zinc blende GaP [F-43m], Zr substitutional on Ga, charge -1, spin 1, about Td symmetry, nucleus: P with 4 Ga at 2.35 to 2.36 Å, 9.74 Å from the atom with the most spin, mean of 12 alike; hybrid DFT (HSE06) (remark: the isotropic part lacks core polarization); weakest principal phosphorus-31 hyperfine coupling: 2.09 MHz; ³¹P A-tensor principal component of second-largest magnitude: 2.12 MHz; ³¹P HFC A_zz (principal value of largest magnitude): 2.48 MHz